{"compound": "NH2 adsorbed on bare Ir(111)", "system": "coverage 0.98 per nm², intact", "method": "r2SCAN+rVV10", "shortest bond from adsorbate N to surface Ir [Å]": 2.08, "largest change in N-H bond length on adsorption [Å]": -0.011}